Calculated properties

Task: estimate the GGA-PBEsol result for Ba2TiSnO6 (Amm2) (+1.6% uniaxial strain along [100]).
Answer: longest Sn bond length in the first coordination shell 2.119 Å and mean ε_trans -0.485 %

Q: What does rev-vdW-DF2 give for SnZr2WS8 (No. 156)?
A: The mean density of states in a window of roughly ±0.4 eV centred on EF is 0.216 states/eV per atom.

Q: What does MS2 give for HfTaSnS6 (P3m1)?
A: The mean density of states in a window of roughly ±0.2 eV centred on EF is 0.248 states/eV per atom.

Task: estimate the optB88-vdW result for trigonal selenium.
Answer: lowest zone-centre optic mode frequency (negative when imaginary) 115.4 1/cm